Simulation summary

When a Zn atom (neighbours O at 1.94, 1.98, 1.99 and 2.44 Å; H at 1.78 Å; nearest metal Ga at 2.92 Å; 1.78 Å from the defect) at an O vacancy holding two H (charge 0; as two H on metals; the missing O was bonded to 2 In and 1 Zn; nearest metals In at 2.1 Å, In at 2.5 Å, Zn at 2.5 Å, Zn at 2.6 Å and Zn at 3.7 Å) in InGaZnO4 (amorphous, low density, 4.75 g/cm³) is calculated with r²SCAN (remark: not checked against measurements; a learned potential made the glass; with the core hole its sign may differ), the initial-state ΔBE(Zn 1s) vs. the Zn mean in the defect-free film is 0.60 eV and the initial-state zinc 1s core-electron binding energy minus that of the same atom without the defect is -0.04 eV.